{"formula": "monoclinic hafnium dioxide", "case": "complex of W at the Hf position and H at an interstitial site, charge -1, spin 1, about C1 symmetry, nucleus: Hf with 7 O at 2.03 to 2.27 Å, 3.3 Å from the atom with the most spin", "xc": "HSE", "remark": "hardly checked against measurements for such a metal; the isotropic part lacks core polarization", "isotropic hyperfine coupling constant of ¹⁷⁷Hf [MHz]": 12.3, "¹⁷⁷Hf anisotropic hyperfine parameter b (A∥ = a + 2b) [MHz]": 0.36}